hybrid DFT (HSE06) gives In2Al3NP4 (space group R3m) (on the lattice of Ga2Al3NP4) a computed smallest direct gap of 0.597 eV.